At the HSE12s level, As on the Si site in MnP-type PdSi [Pnma] (1 of 16 replaced) shows a density of electronic states g(E) within roughly 0.4 eV on either side of the Fermi level of 0.237 states/eV per atom.